Calculated properties

At the a dielectric-dependent hybrid + spin-orbit coupling level, the interface of β-AlIn0.25Ga0.75O3 with β-Ga2O3 on β-Al0.25Ga1.75O3(001) shows an electron barrier from the first layer into the second of -0.517 eV, a calculated first layer's gap of 5.753 eV and a calculated second layer's gap of 5.102 eV.
At the HSE06 + spin-orbit coupling level, the interface of In0.25Al0.6875Ga0.0625Sb with In0.625Ga0.375As0.4375Sb0.5625 on GaSb(001) shows an electron barrier from the first layer into the second of -1.052 eV, a hole barrier from the first layer into the second of -0.033 eV, a calculated first layer's gap of 1.232 eV and a calculated second layer's gap of 0.147 eV.